Computed values

Crystal	System	Method	Result
transition state of the gas-phase protolysis MoH2(EtCp)2 + HCOOH → MoH2(EtCp)(HCOO) + EtCpH	singlet path; EtCpH: 1-ethylcyclopentadiene	ωB97X-D3(BJ)	length of the breaking Mo–C bond 2.20 angstrom; MBO of the breaking Mo–C bond 2.40; length of the breaking H–O bond 1.96 angstrom; MBO of the breaking H–O bond 0.00; interatomic distance R(Mo-O) of the incipient bond 2.97 angstrom; Mayer bond order of the forming Mo-O bond 0.16
gas-phase ligand exchange between Mo(CH₃)F₅ and Al(CH₃)₃ to form Mo(CH₃)₂F₄ and Al(CH₃)₂F	-	ωB97X-D3(BJ)	distance between the newly bonded Mo and C atoms in the first product 2.09 angstrom; MBO of the newly formed Mo–C bond in product 1 1.12; Hirshfeld atomic charge of molybdenum in product 1 0.97 e; length of the newly formed Al–F bond in the second product 1.67 angstrom; Al-F Mayer BO (bond formed, product 2) 1.06; Hirshfeld (stockholder) charge on the second product's Al atom 0.65 e